r2SCAN run on amorphous Ga-Zn oxide (Ga:Zn = 2:1), Ga atom (neighbours O at 1.84, 1.90 and 1.94 Å; H at 1.56 Å; nearest metal Ga at 2.98 Å; 1.56 Å from the defect) at an O vacancy holding one H (charge +1; as H on metal; the missing O was bonded to 3 Ga; nearest metals Ga at 1.6 Å, Ga at 2.7 Å, Ga at 3.2 Å, Ga at 3.4 Å and Zn at 3.4 Å) (remark: such values missed their lab check; a learned potential made the glass; the sign means little, as η is near 1) finished: gallium-71 quadrupolar coupling C_Q = -28.1 MHz, electric-field-gradient (EFG) asymmetry η = 0.91
r²SCAN+rVV10 on r²SCAN geometries run on Ru atom dissolved interstitially in amorphous As2Se3, charge +1, Fermi level at mid-gap, mean over cells' lowest sites (remark: not checked against measurements; a learned potential made the glass; the guest binds to a flaw of the glass in some cells) finished: heat of solution relative to bulk Ru = 0.07 eV, solution energy relative to a free Ru atom = -6.60 eV